Calculations on Al₂NiAg₃La₂ (P3m1, #156) (lattice parameters set to La₂Pd₃NiAl₂ values) with r2SCAN yield a room-temperature resistivity of 43 micro-ohm cm. With HSE06, we obtain for ZnIn4Sb4S (R3m) a calculated bandgap energy of 0.3 eV. Calculations on Sn₃Pt₄Ti₄Si (P4̄3m, #215) with LDA yield a cell volume per atom of 18 Å³/atom. Calculations on Al₂GaInSb₄ (Amm2, #38) with PBEsol yield a cell volume per atom of 30 Å³/atom. With HSEsol, we obtain for Al₂NiIr₂FeTi₂ (P4̄m2, #115) (remark: without LO-TO splitting) a highest phonon wavenumber at q = 0 (without LO–TO splitting) of 432 cm-1. With r2SCAN, we obtain for Ni₅V (Cmmm, #65) a density of 8.905 g/cm³, an average nearest-neighbor distance ⟨d_NN⟩ of 2.446 Å, a lattice parameter a of 3.497 Å, a cell length b of 10.40 Å, a unit-cell edge length c of 3.531 Å and a Ni-site bond length averaged over the 12 nearest neighbours of 2.476 Å. With r2SCAN, we obtain for RbKF₄ (Cmmm, #65) a highest Γ-point phonon frequency of the simulation cell of 423.9 cm-1. Calculations on Cs3AuCl2 (I4/mmm) with rev-vdW-DF2 yield an E_f of -1.5 eV/atom. With LDA, we obtain for GaRh₂Mn (Fm3̄m, #225) (uniaxial strain ε = +1.5% along [001]) a cell volume per atom of 13 Å³/atom. Calculations on RuWTi₄ (P4/mmm, #123) with PBEsol yield a bulk modulus of 166 GPa. With r2SCAN, we obtain for Cu₂BaP₄ (I4/mmm, #139) a density of 4.859 g/cm³, an average nearest-neighbor distance ⟨d_NN⟩ of 2.423 Å, a lattice parameter a of 6.620 Å, a unit-cell edge length c of 6.057 Å and a Cu-site bond length averaged over the 4 nearest neighbours of 2.297 Å. With WC, we obtain for Mg2AuAg (Fm-3m) (started as Fm-3m) a density of states within about 0.2 eV of the Fermi energy of 0.272 states/eV per atom and an average Fermi velocity of 12.69 10⁵ m/s.